Simulation summary

r2SCAN+rVV10 run on unsupported (100) nanosheet comprising 6 cationic layers of orthorhombic Pca21-ZrO2, polar axis ∥ c, 1 O removed and 1 NH put in instead at each surface of a 26 Å² cell (remark: not checked against measurements) finished: vertical distance from cation layer 1 to cation layer 2, counted from the surface and averaged over the upper and lower faces = 2.636 angstrom, vertical distance from cation layer 2 to cation layer 3, counted from the surface and averaged over the upper and lower faces = 2.657 angstrom, vertical distance from cation layer 3 to cation layer 4, counted from the surface and averaged over the upper and lower faces = 2.655 angstrom
RPBE ΔSCF on r2SCAN+rVV10 geometries run on p(2×2)-O/Ir(111) (0.25 ML, fcc hollow), C atom (bonded to 3 H and C; 3.7 Å above the adsorbate-free surface's top heavy atom) of intact adsorbed Ru(EtCp)2, adsorbed at an areal density of 0.98/nm² (remark: not checked against measurements; partly dissociated, with a bond stretched by over 18%; the hole is probably overscreened in this small cell) finished: core-level C 1s binding-energy shift (relative to C bonded to 3 H and C in gaseous Ru(EtCp)2, after adding the adsorbate-free surface's work function) = 0.74 eV
PBEsol ΔSCF on HSE06 geometries run on (001)Si/SiO2 structure (model no. 3), Si atom (bonded to 4 Si at 2.39 to 2.55 Å; 0.8 Å from the defect's centre; 4.2 Å into the Si from the interface) at a Si vacancy (charge -1; spin moment 1 μB; 4.8 Å into the Si from the interface) in a stack (remark: atoms' shifts narrowly missed their lab check; one small model of the interface; atoms move off their sites; the frozen core made Si's shifts 12% too large in test molecules) finished: ΔE_init(Si 2p) relative to the mean binding energy inside the defect-free Si = 0.31 eV, final-state relaxation part of the Si 2p chemical shift vs. the average line inside defect-free silicon = -0.22 eV
ωB97M-V//ωB97X-D3(BJ) run on gas-phase ligand exchange between GeH4 and AlCl3 to form GeH3Cl and AlHCl2 finished: Eckart-barrier tunneling enhancement factor at the highest saddle point at 100 °C = 1, Eckart-barrier tunneling enhancement factor at the highest saddle point at 200 °C = 1, Eckart-barrier tunneling enhancement factor at the highest saddle point at 300 °C = 1, Eckart-barrier tunneling enhancement factor at the highest saddle point at 400 °C = 1
transition-state theory on rev-vdW-DF2//r2SCAN+rVV10 run on bare silicon (001) wafer surface, 2×1 reconstructed, reaction PH3(g) → PH2* + H* (dissociative adsorption) at neighbouring atoms of two dimers in one row (bare Ge and bare Ge), cell cross-section 2.36 nm² parallel to the surface (remark: r2SCAN+rVV10 missed its lab check on barriers; a higher saddle may lie on the way; the adsorbed state is at another site; the path was followed in a higher electronic state) finished: log10 of the rate constant in s⁻¹ from the adsorbed state at 400 °C = 5.2, log10 of the rate constant in s⁻¹ from the adsorbed state at 600 °C = 6.9, log10 of the rate constant in s⁻¹ from the adsorbed state at 800 °C = 7.9, log10 of the rate constant in s⁻¹ from the adsorbed state at 1000 °C = 8.7
DFT-r2SCAN run on GaN, As_N-As_N complex, energetically preferred configuration in each charge state (remark: not checked against measurements) finished: relaxation volume for q = +2, EF at the VBM = 32.8 Å³, ΔV_rel (q = +2, EF = EC) = 44.3 Å³, linear strain dependence of the formation energy under in-plane biaxial tension on (001), defect charge +2, Fermi level pinned at the valence band edge = -526 meV/%, strain derivative of the defect formation energy for uniaxial stress along [100] (tensile strain positive), charge state +2, EF at the VBM, minimum over defect orientations = -259 meV/%, max. dE_f/dε over orientations (uniaxial stress ∥ [100], tensile ε > 0, q = +2, EF = E_VBM) = -16 meV/%
optB88-vdW//rev-vdW-DF2 run on the reaction MoH2Cp2(g) + 3 SiH2I2(g) → MoSi2(s) + SiI2(g) + 5 C2H2(g) + 4 H2(g) + 4 I(g) (remark: this method missed its lab check, putting depositions too far uphill) finished: reaction energy (electronic) = 17.28 eV, ΔG_rxn (200 °C, each gas at 1 bar) = 10.32 eV, ΔG_rxn (300 °C, each gas at 1 bar) = 8.99 eV, ΔG_rxn (400 °C, each gas at 1 bar) = 7.66 eV
LAK run on La3Al11 (Immm), r2SCAN structure, axes a < b < c finished: ρλ along the a axis at constant λ = 28.5 ×10⁻¹⁶ Ω m², resistivity–mean free path product for transport along b, constant-λ approximation = 25.1 ×10⁻¹⁶ Ω m², (ρ₀λ)_c, constant mean free path = 25.3 ×10⁻¹⁶ Ω m², resistivity times electron mean free path (same λ for all states, from the directional mean of the conductivity) = 26.2 ×10⁻¹⁶ Ω m²
transition-state theory on r2SCAN+rVV10 (no better than guessing on published processes) run on bare W(110) versus amorphous Si3N4 with surface densities of 4.3 nm⁻² NH2 and 4.3 nm⁻² NH, initial uptake of tetrakis(dimethylamido)hafnium after the inhibitor isopropanol (100 Pa; a full layer wherever it stays), precursor pressure of 10 Pa (remark: this method missed its lab check on sticking probabilities; first steps on ideal surfaces, not a film's selectivity; one patch of a glass that a learned potential made; the slab has a lower form; this approach missed its lab check on selectivity; uptake on Si3N4 is rough; uptake on W(110) may be too low) finished: log10 of the uptake selectivity for W(110) over Si3N4 (ratio of rates) at 150 °C = -16.8, log10 of the uptake selectivity for W(110) over Si3N4 (ratio of rates) at 250 °C = -14.0, log10 of the uptake selectivity for W(110) over Si3N4 (ratio of rates) at 350 °C = -11.8
DFT-r2SCAN run on YNiGa2 (Cmcm, #63), relaxed using the r2SCAN functional, a the shortest axis and b the longest finished: average Fermi velocity = 5.79 ×10⁵ m/s
HSE06 ΔSCF on r2SCAN+rVV10 geometries run on chlorine-passivated Si(111) surface with one Cl per outermost Si atom, C atom (in CH3; bonded to 3 H, and to Si of the surface) of reacted AlMe3 (split into C2H6AlCl (with Cl from the slab, with no bond to the surface) and CH3 (on Si)), adsorbed at an areal density of 0.87/nm² (remark: its lab check passed, but had no case like this; other products may be lower) finished: C 1s BE (vs. E_vac of the adsorbate-free surface, one-point calibration to experiment) = 289.27 eV
DFT-r2SCAN run on Ni2Al3 (P-3m1, #164), interstitial hydrogen (H_i) diffusion, highest TS for 2D diffusion in the (001) plane, H coordination: 3 Ni + 2 Al finished: lower vibrational energy ħω of H perpendicular to the migration path (host atoms fixed) = 129 meV, upper local-mode energy ħω_⊥ of hydrogen transverse to the path (frozen host) = 225 meV
rev-vdW-DF2//r2SCAN+rVV10 run on fluorinated wurtzite ZnO(10-10), with 11.9 F per nm², reaction Zn* + 2 F* + iPrOH(g) → Zn vacancy + ZnF(OiPr)(g) + HF(g) at a top Zn atom (originally bonded to 4 F and 1 O), 1.34 nm² cell (remark: r2SCAN+rVV10 missed its lab check on which materials etch; the surface is metastable, as it has a lower form) finished: energy of the overall reaction per atom removed = 2.47 eV
DFT-r2SCAN run on a-In2O3 with interstitial O, peroxide configuration when the defect charge is 0, one O coordinated to In at 2.12 and 2.20 Å, the other to In at 2.17 and 2.21 Å, Fermi energy at the conduction band edge, relative to ½O2 (remark: a learned potential made the glass; not checked against measurements, and a related check on crystals missed; a single hole may be bound too weakly; one site in one model) finished: ΔEf (charge -1) = 0.77 eV
transition-state theory on ωB97M-V//r2SCAN+rVV10 run on methylated amorphous SiO2 (a model of SiOCH), with 2.8 Si-CH3 and 1.4 OH per nm², reaction O-H* + Ru(EtCp)(NC4H4) → O-Ru(EtCp)* + pyrrole (Ru(EtCp)(NC4H4) = (ethylcyclopentadienyl)(pyrrolyl)ruthenium), 1.45 nm² cell, gas at 10 Pa (remark: not checked against measurements; one patch of a glass that a learned potential made; the slab may have a lower form) finished: Arrhenius activation energy for product desorption into the gas phase at 250 °C = 1.12 eV, lg(k_des/s⁻¹) for gaseous product desorption, T = 250 °C = 6.6
PW6B95-D3(BJ)//ωB97X-D3(BJ) run on product complex of the gas-phase silylation NiCp2 + SiH4 → Ni(SiH3)Cp + CpH, spin multiplicity 3 (remark: not checked against measurements) finished: ΔH(298 K) relative to separated reactants = 114.4 kJ mol⁻¹